DFT results

Calculations on NbWGeSi3 (P4mm) with DFT-PBEsol yield a near-Fermi-level density of states (DOS, window half-width ≈ 0.4 eV) of 0.254 states/eV per atom.